Ba2MnReSb4 (No. 119), +1.5% strain along the [110] axis, no transverse cell relaxation by SevenNet-0 (machine-learned potential) → energy relative to the unstrained cell 1.591 meV/atom, uniaxial stress, positive in tension 1.123 GPa